zinc sulphide [No. 216], Zn-site Mg at the 30° S-core Shockley partial, Burgers vector 1/6⟨112⟩, line along ⟨110⟩, glide plane (111), core structure: glide set, unreconstructed, one defect per 15.2 Å of line by r2SCAN => shortest bond length of Mg at the dislocation core in the 0 charge state 2.36 Å, q_Löwdin(Mg) at the dislocation core, defect charge q = 0 1.46 e, distance of the lowest-energy site from the dislocation core centre, charge state 0 1.4 Å, ΔV/V (Voronoi) of its most favorable site in the clean core (q = 0) 0.0 %
aluminum antimonide [No. 216], substitutional Mg on the Al site at the Al-core 30° Shockley partial, Burgers vector 1/6⟨112⟩, line along ⟨110⟩, glide plane (111), core structure: glide set, with its core atoms paired along the line, one defect per 17.5 Å of line by r2SCAN => d_min(Mg–X) in bulk, X = any neighboring atom, charge state -1 2.76 Å, Löwdin atomic charge on Mg in the bulk (q = -1) 1.36 e